We ran PET-MAD-S 1.6 (machine-learned potential) on Si8GeCSn6 [Amm2] and found that its formation energy is 0.3 eV per atom.
We ran SevenNet-0 (machine-learned potential) on monoclinic PdCo3Ni3AgIn4 [No. 6] and found that its formation energy is 0.1 eV per atom.
We ran PET-OMat-S (machine-learned potential) on AuCd-type MoIr and found that its formation energy is -0.3 eV per atom.
When monoclinic MnCoSb4 [No. 10] is calculated with DFT (PBE) (remark: doubtful: it includes the strain energy of another functional's geometry), the formation energy is 0.0 eV per atom.
We ran DFT (PBE) on a two-dimensional crystal of HfZrSe4 (remark: doubtful: it includes the strain energy of another functional's geometry) and found that its formation energy is -1.3 eV per atom.
We ran rVV10 on hexagonal Al5BN6 [No. 189] and found that its formation energy is -1.0 eV per atom.
We ran DFT-LDA on tetragonal Mg2SO [No. 122] and found that its formation energy is -2.1 eV per atom.
We ran DFT (PBEsol) on hexagonal WCo [No. 187] and found that its formation energy is 0.2 eV per atom.
We ran DFT (PBEsol) on YTaSi2 [Pmc21] and found that its formation energy is -0.6 eV per atom.
We ran MACE-MPA-0 (machine-learned potential) on rhombohedral ScZnInO4 [No. 160] and found that its formation energy is -2.3 eV per atom.
We ran DFT (PBE) on tetragonal NiIn2 [No. 140] and found that its formation energy is -0.1 eV per atom.
When tetragonal Ba6SiGeO10 [No. 121] is calculated with MACE-MPA-0 (machine-learned potential), the formation energy is -2.8 eV per atom.
When monoclinic In2Ga3AlSb4As2 [No. 8] is calculated with PET-OMat-S (machine-learned potential), the formation energy is -0.1 eV per atom.
We ran DFT (PBE) on rutile RuO2 and found that its formation energy is -1.1 eV per atom. Experimentally, it has a formation enthalpy of -305 kJ/mol (tetragonal, 298 K).
We ran r2SCAN meta-GGA on monoclinic HfGeSi2O8 [No. 4] and found that its formation energy is -2.8 eV per atom.
We ran vdW-DF-C09 on monoclinic MoSeTe [No. 8] (remark: doubtful: it includes the strain energy of another functional's geometry) and found that its formation energy is -0.4 eV per atom.
We ran vdW-DF-cx on monoclinic SnPtS2Se2 [No. 6] (remark: doubtful: it includes the strain energy of another functional's geometry) and found that its formation energy is -0.5 eV per atom.
When tetragonal Na3AsSe4 [No. 114] is calculated with revTPSS (remark: doubtful: it includes the strain energy of another functional's geometry), the formation energy is -0.8 eV per atom.
We ran DFT-LDA on trigonal Co2NiSi6 [No. 164] (remark: doubtful: it includes the strain energy of another functional's geometry) and found that its formation energy is -0.6 eV per atom.
We ran r2SCAN meta-GGA on Mg4GeSiO8 [P3m1] (remark: doubtful: it includes the strain energy of another functional's geometry) and found that its formation energy is -2.8 eV per atom.
When In2GaAs3 [Imm2] is calculated with DFT-LDA, the formation energy is -0.2 eV per atom.
We ran MACE-MPA-0 (machine-learned potential) on monoclinic Mg2CdZnO4 [No. 8] and found that its formation energy is -2.0 eV per atom.
When monoclinic Ti2SiGe3 [No. 13] is calculated with DFT (PBEsol), the formation energy is -0.5 eV per atom.
When rhombohedral GaAlNP [No. 160] is calculated with DFT-LDA, the formation energy is -0.5 eV per atom.
When Mg2ZnO3 [P-3m1] is calculated with SevenNet-0 (machine-learned potential), the formation energy is -2.3 eV per atom.
When orthorhombic CdZnO2 [No. 65] is calculated with DFT-LDA, the formation energy is -1.5 eV per atom.
We ran PET-OMAD-S (machine-learned potential) on monoclinic In4AlGaAs6 [No. 8] and found that its formation energy is -0.2 eV per atom.
We ran optB86b-vdW on Pt3Pd2Ni3Si4 [Pm] (remark: doubtful: it includes the strain energy of another functional's geometry) and found that its formation energy is -0.6 eV per atom.
We ran MACE-MPA-0 (machine-learned potential) on hexagonal Cs6CuAgO2 [No. 187] and found that its formation energy is -0.6 eV per atom.
We ran DFT-LDA on orthorhombic InAlN2 [No. 31] (remark: doubtful: it includes the strain energy of another functional's geometry) and found that its formation energy is -0.9 eV per atom.
When monoclinic Mg2CdZn3O6 [No. 8] is calculated with PBE+D3, the formation energy is -1.9 eV per atom.
We ran DFT (PBEsol) on tetragonal BaMn2P2 [No. 139] and found that its formation energy is -0.8 eV per atom.